Relaxed structures from a DFT study of the aqueous cleavage of the Si-P bond of SiF3-PH2 (a cluster model of phosphorus-doped silicon) by water; 3 further explicit waters

They can include metastable forms and fragments. Learned potentials proposed many of the starting structures.

The products' complex (3 F, 10 H, 4 O, 1 P and 1 Si atoms, singlet), relaxed in B3LYP-D4 in a continuum of water:
19
pbc="F F F"
F -0.436 1.405 2.625
Si -0.794 -0.071 1.85
F -1.211 -1.54 1.081
F -1.672 -0.535 3.152
P 2.092 1.206 -1.174
O -0.939 -2.282 -1.506
O -0.953 0.223 -1.805
O 0.809 -0.492 1.737
O -1.6 0.753 0.613
H 3.004 0.22 -0.724
H 2.16 2.024 -0.02
H -0.914 -0.821 -1.801
H -0.981 -2.217 -0.526
H -1.62 1.715 0.734
H -0.008 0.54 -1.819
H -0.089 -2.707 -1.705
H 1.416 0.171 2.097
H 3.022 1.942 -1.949
H -1.285 0.468 -0.859

An intermediate (3 F, 10 H, 4 O, 1 P and 1 Si atoms, singlet), relaxed in B3LYP-D4 in a continuum of water:
19
pbc="F F F"
F 0.305 -0.028 1.779
Si 1.674 0.177 0.744
F 2.657 0.017 2.05
F 3.034 0.362 -0.272
P 0.785 2.125 0.008
O -1.194 -1.474 -0.874
O -2.221 -0.964 1.412
O 1.249 -1.267 -0.03
O -1.464 0.739 -2.149
H 1.959 2.901 -0.143
H 0.368 2.677 1.243
H -1.366 -0.616 1.746
H -1.716 -1.339 0.001
H -1.327 -0.619 -1.431
H -2.42 -1.738 1.962
H -0.217 -1.461 -0.582
H 1.874 -1.534 -0.723
H -0.846 1.336 -1.675
H -1.136 0.709 -3.063

An intermediate (3 F, 10 H, 4 O, 1 P and 1 Si atoms, singlet), relaxed in B3LYP-D4 in a continuum of water:
19
pbc="F F F"
F 1.974 0.663 1.49
Si 1.601 -0.169 0.079
F 3.092 -0.828 0.038
F 1.304 -0.668 -1.498
P 1.158 1.952 -0.847
O -1.804 -1.771 -0.829
O -0.254 -0.851 3.308
O 0.364 -1.044 0.699
O -1.999 0.095 -2.863
H 2.128 2.329 -1.79
H 1.081 3.039 0.036
H -1.21 -0.934 3.453
H -2.574 -1.764 -0.241
H -1.97 0.969 -2.447
H -0.024 0.016 3.679
H -1.041 -1.53 -0.252
H 0.156 -0.943 1.668
H -0.044 1.981 -1.572
H -1.937 -0.541 -2.11

An intermediate (3 F, 10 H, 4 O, 1 P and 1 Si atoms, singlet), relaxed in B3LYP-D4 in a continuum of water:
19
pbc="F F F"
F 0.12 2.456 -0.994
Si -0.907 1.91 0.242
F -0.236 2.961 1.307
F -1.845 1.211 1.472
P -2.742 2.346 -0.999
O -0.434 -1.806 1.321
O 1.585 -2.913 -0.214
O -0.073 0.398 0.143
O 1.779 -0.408 -1.374
H -3.556 2.848 0.047
H -2.336 3.611 -1.493
H 2.369 -3.255 0.245
H -0.205 -1.807 2.264
H 1.308 -3.632 -0.806
H 0.284 -2.314 0.871
H 0.7 0.179 -0.511
H -0.291 -0.447 0.702
H 1.836 -1.332 -1.029
H 2.644 -0.007 -1.195

An intermediate (3 F, 10 H, 4 O, 1 P and 1 Si atoms, singlet), relaxed in B3LYP-D4 in a continuum of water:
19
pbc="F F F"
F 1.445 -0.519 -2.265
Si 0.558 -0.533 -0.852
F 0.261 1.1 -0.92
F 0.465 -2.204 -0.843
P -1.501 -0.717 -2.464
O -0.82 -0.585 0.417
O 1.824 -0.385 0.262
O -0.94 1.279 2.136
O 1.731 1.59 2.13
H -1.286 -0.873 -3.85
H -2.398 -1.782 -2.243
H -2.414 0.357 -2.486
H -0.9 0.189 1.103
H -1.365 2.079 1.789
H -0.932 -1.43 0.883
H 0.026 1.504 2.229
H 1.854 0.853 1.479
H 2.213 -1.22 0.558
H 2.178 1.298 2.939
